| formula | system | functional | remark | Bader charge of the reacting Ti atom at the transition state [e] | Bader charge of the reacting Si atom at the transition state [e] |
|---|---|---|---|---|---|
| bare (100) face of TiN | reaction SiMe2(nBu)(NMe2) → SiMe2(nBu)* + NMe2* (SiMe2(nBu)(NMe2) = butyl(dimethylamino)dimethylsilane), surface cell area 1.16 nm² | r²SCAN+rVV10 | crowded by its periodic images | 1.91 | 2.88 |